baghdadite (Ca3ZrSi2O9), Co on the Zr site
functional: r2SCAN with HSE06 band edges
number of unpaired electrons per defect of charge +1: 2
number of unpaired electrons per defect of charge -1: 4
number of unpaired electrons per defect of charge -2: 3
number of unpaired electrons per defect of charge -3: 2

2H-WSe2 [P63/mmc], Sn on the Se site
functional: DD-RSH-CAM
ZPL (e⁻ capture at q = 0): 0.82 eV
dFC (electron capture, initial charge state 0): 0.14 eV
mean phonon energy Eph for capture of an electron by the 0 charge state: 15 meV
lower limit on the Huang–Rhys factor for electron capture by a center of charge 0: 9.8
classical CC-diagram barrier to nonradiative electron trapping by a defect of charge 0: 0.80 eV
PL peak position for radiative electron capture by the 0 charge state: 0.68 eV

Rh2O3 [Pbcn], C on O's site, site 4c at 0 0.55 0.25
functional: hybrid DFT (HSE06)
remark: further charges may be stable
acceptor ionization energy (0/1-): 1.11 eV
E_CBM - E(0/1-): 1.43 eV
E(1-/2-) - E_VBM: 1.45 eV
E_CBM - E(1-/2-): 1.09 eV

La8Nb7O22 (lanthanum niobium oxide) [Ccc2], (0 1 0) surface plane, outermost layer a half-occupied layer of NbO2, subsurface La2O2
functional: DFT (r2SCAN)
direction-averaged surface stress (tensile positive): 0.7 N/m

CsNO3 [P31], (11-20) surface, ending in O over half a plane of O, Cs2N2O2 (out of Cs3N3O2), 2 O (out of 3 O) and O, from the bulk band edges
functional: DFT (r2SCAN)
VBM depth below vacuum: 6.15 eV

ordered Ga0.75Al0.25N [Cm], native N interstitial
functional: r2SCAN with HSE06 band edges
number of unpaired electrons per defect of charge +2: 1
number of unpaired electrons per defect of charge +1: 2
number of unpaired electrons per defect of charge 0: 1
number of unpaired electrons per defect of charge -1: 0.00

ordered ZnSe0.5S0.5 [P-4m2], Zn vacancy
functional: r2SCAN with HSE06 band edges
number of unpaired electrons per defect of charge +2: 0.00
number of unpaired electrons per defect of charge 0: 0.00
number of unpaired electrons per defect of charge -1: 1
number of unpaired electrons per defect of charge -2: 0.00

Ni3Pt intermetallic [I4/mmm], (1 0 1) surface plane, outermost layer a half-occupied layer of Ni, subsurface Ni and Pt
functional: DFT (r2SCAN)
work function Φ: 4.49 eV